Computed values

compound & space group & system & functional & remark & ω_max(Γ) [cm^-1] \\
\hline
PdCoFe₂ & P4/mmm & - & DFT (PBEsol) & without LO-TO splitting & 265 \\
GaTlPAs & R3m & on the lattice of InGaPAs & DFT (PBE) & without LO-TO splitting & 337 \\
TiAl & P-6m2 & -1% biaxial strain in the (0001) plane & DFT (PBE) & without LO-TO splitting & 336 \\
LiAsO2 & R-3m & - & DFT (PBE) & without LO-TO splitting & 457 \\